Calculated properties

Crystal & Symmetry & Functional & Result \\
\hline
Rh1 Sn1 Y1 & P-62m & r²SCAN & calculated density 8.21 g/cm^3; formation energy with respect to competing phases -52 meV per atom; atomization energy per atom 5.23 eV atom⁻¹; density of states at the Fermi energy 0.59 per eV per atom \\
C2 Ga1 Ti4 & P6_3/mmc & r2SCAN+rVV10 & calculated density 5.08 g/cm^3; formation energy with respect to competing phases 46 meV per atom; atomization energy per atom 6.26 eV atom⁻¹; density of states at the Fermi energy 0.36 per eV per atom \\
Mn3 O6 W1 & R-3 & r²SCAN & calculated density 6.31 g/cm^3; formation energy with respect to competing phases 29 meV per atom; atomization energy per atom 5.59 eV atom⁻¹ \\
Al1 Cu2 Sc1 & Fm-3m & r²SCAN & calculated density 5.66 g/cm^3; formation energy with respect to competing phases -17 meV per atom; atomization energy per atom 4.28 eV atom⁻¹; density of states at the Fermi energy 0.36 per eV per atom \\
Ge1 N3 Y4 & P6_3/mmc & r²SCAN & calculated density 5.78 g/cm^3; formation energy with respect to competing phases 75 meV per atom; atomization energy per atom 5.98 eV atom⁻¹; density of states at the Fermi energy 0.14 per eV per atom \\
H2 Hf1 Te1 & R3m & r2SCAN+rVV10 & calculated density 9.36 g/cm^3; formation energy with respect to competing phases -43 meV per atom; atomization energy per atom 4.09 eV atom⁻¹ \\
Al1 Te1 Y2 & Cmcm & HSE & calculated density 5.09 g/cm^3; formation energy with respect to competing phases -28 meV per atom \\
Ba2Sr3Pd & Immm & r²SCAN & calculated density 3.49 g/cm^3; atomization energy per atom 2.48 eV atom⁻¹ \\
Ta3Zn3N & Fd-3m & r²SCAN & calculated density 12.93 g/cm^3; formation energy with respect to competing phases -1 meV per atom; atomization energy per atom 5.27 eV atom⁻¹; density of states at the Fermi energy 0.52 per eV per atom \\
C2 P1 Ti3 & P6_3/mmc & r²SCAN & calculated density 4.68 g/cm^3; formation energy with respect to competing phases 1 meV per atom; atomization energy per atom 6.53 eV atom⁻¹; density of states at the Fermi energy 0.38 per eV per atom \\
Ca1 Sr1 Zn1 & P4/nmm & r2SCAN+rVV10 & calculated density 3.23 g/cm^3; formation energy with respect to competing phases 24 meV per atom; atomization energy per atom 2.08 eV atom⁻¹; density of states at the Fermi energy 0.85 per eV per atom \\
W3Mo4 & I4/mmm & r²SCAN & calculated density 14.09 g/cm^3; formation energy with respect to competing phases 6 meV per atom; atomization energy per atom 6.63 eV atom⁻¹; density of states at the Fermi energy 0.52 per eV per atom \\
C4 Hf4 Nb1 & I4/m & r²SCAN & calculated density 11.64 g/cm^3; formation energy with respect to competing phases 70 meV per atom; atomization energy per atom 7.83 eV atom⁻¹; density of states at the Fermi energy 0.46 per eV per atom \\
CdZn3O4 & P-43m & r²SCAN & calculated density 6.02 g/cm^3; formation energy with respect to competing phases 52 meV per atom; atomization energy per atom 3.57 eV atom⁻¹ \\
Gd2 O5 Zr1 & Cmcm & r²SCAN & calculated density 6.23 g/cm^3; formation energy with respect to competing phases 54 meV per atom; atomization energy per atom 7.20 eV atom⁻¹ \\
Al1 Sn1 V4 & P3m1 & r²SCAN & calculated density 6.20 g/cm^3; formation energy with respect to competing phases 92 meV per atom; atomization energy per atom 4.39 eV atom⁻¹; density of states at the Fermi energy 0.65 per eV per atom \\
silver aluminum telluride & I-42d & r2SCAN+rVV10 & calculated density 5.35 g/cm^3; formation energy with respect to competing phases -35 meV per atom; atomization energy per atom 3.36 eV atom⁻¹ \\
Bi2 Cl1 S4 Sc1 & C2/m & r2SCAN+rVV10 & calculated density 5.68 g/cm^3; formation energy with respect to competing phases 10 meV per atom; atomization energy per atom 4.02 eV atom⁻¹ \\
CaGd2O4 & Pnma & r²SCAN & calculated density 7.02 g/cm^3; formation energy with respect to competing phases 75 meV per atom; atomization energy per atom 6.57 eV atom⁻¹ \\
zirconium monogermanide & Cmcm & r²SCAN & calculated density 7.25 g/cm^3; formation energy with respect to competing phases 12 meV per atom; atomization energy per atom 5.65 eV atom⁻¹; density of states at the Fermi energy 0.29 per eV per atom \\
Co1 La1 O6 Te1 & P-31c & r2SCAN+U & calculated density 6.01 g/cm^3; formation energy with respect to competing phases -56 meV per atom \\
Bi1 Nd1 Pd1 & F-43m & r²SCAN & calculated density 9.63 g/cm^3; formation energy with respect to competing phases -125 meV per atom \\
NaBC & P63/mmc & r²SCAN & calculated density 2.68 g/cm^3; formation energy with respect to competing phases 24 meV per atom; atomization energy per atom 5.08 eV atom⁻¹ \\
Ca1 Nb2 O21 P6 & C2/m & r²SCAN & calculated density 2.83 g/cm^3; formation energy with respect to competing phases -6 meV per atom; atomization energy per atom 5.75 eV atom⁻¹ \\